First-principles data

Compound	Symmetry	System	Method	S adsorption energy (HSE06+D4) [eV]
Li<sub>5</sub>GeAs<sub>3</sub>	C2/c	(100)-oriented surface	the study of adsorption in HSE06+D4 (starting from r²SCAN's structures)	-0.59
Zn<sub>4</sub>Zr<sub>3</sub>Mg	I4/mmm	(001)-oriented surface	the study of adsorption in HSE06+D4 (starting from r²SCAN's structures)	-3.46
La<sub>2</sub>SrSe<sub>4</sub>	I-42d	(100)-oriented surface	the study of adsorption in HSE06+D4 (starting from r²SCAN's structures)	-0.29
Tl<sub>3</sub>AsSe<sub>3</sub>	R3m	(11-20)-oriented surface	the study of adsorption in HSE06+D4 (starting from r²SCAN+rVV10's structures)	-0.02
Sn<sub>4</sub>Te<sub>3</sub>Se	P2/c	(10-1)-oriented surface	the study of adsorption in HSE06+D4 (starting from r²SCAN+rVV10's structures)	0.65
SnBeCu<sub>2</sub>Te<sub>4</sub>	I-42m	(112)-oriented surface	the study of adsorption in HSE06+D4 (starting from r²SCAN+rVV10's structures)	0.13
SnBa<sub>2</sub>Te<sub>3</sub>	C2/c	(010)-oriented surface	the study of adsorption in HSE06+D4 (starting from r²SCAN+rVV10's structures)	0.08
CaHg2Te3	Cc	(010) surface	the study of adsorption in HSE06+D4 (starting from r²SCAN+rVV10's structures)	-0.07
Tb<sub>2</sub>Te<sub>3</sub>	Fddd	(001)-oriented surface	the study of adsorption in HSE06+D4 (starting from r²SCAN+rVV10's structures)	-0.29
PdSe	P4<sub>2</sub>/m	(100)-oriented surface, slab: large	the study of adsorption in HSE06+D4 (starting from r²SCAN's structures)	-0.40